Q: What does LAK on r²SCAN geometries give for an O atom (bonded to 5 Zn; 3.06 Å from the defect) at interstitial H (charge -1; as a hydroxyl; nearest metals Zn at 2.5 Å, Ga at 2.7 Å, Zn at 2.7 Å, In at 2.8 Å and Zn at 2.8 Å) in amorphous-phase InGaZnO₄ (remark: such values missed their lab check; a learned potential made the glass; metals trap two of the electrons, and in HSE06 such forms are almost never as stable as charge +1; includes a lasting rearrangement of the glass)?
A: The ¹⁷O NMR quadrupolar coupling parameter C_Q is 1.71 MHz.